Compound & Case & Method & Remark & Lower limit of log10 of the uptake rate on Pt(111) over that on SiO2 (400 °C) & Lower limit of log10 of the uptake rate on Pt(111) over that on SiO2 (550 °C) & Upper limit of log10 of the uptake rate on Pt(111) over that on SiO2 (400 °C) & Upper limit of log10 of the uptake rate on Pt(111) over that on SiO2 (550 °C) \\
\hline
pair of bare Pt(111) and, as its reference, amorphous SiO2 with 4.1 OH/nm² & initial uptake of MoCl5 after the inhibitor acetylacetone (enol) (100 Pa; a layer with a one-molecule gap in each cell wherever it stays), under 10 Pa of precursor & transition-state theory on rev-vdW-DF2//r2SCAN+rVV10 (no better than guessing on published processes) & this method missed its lab check on sticking probabilities; first steps on ideal surfaces, not a film's selectivity; one patch of a glass that a learned potential made; the limits are for a further step that takes 1 s or no time; the slab has a lower form; this approach missed its lab check on selectivity; uptake on Pt(111) may be too high; uptake on SiO2 may be too low & 1.1 & -1.5 & 2.5 & 2.8 \\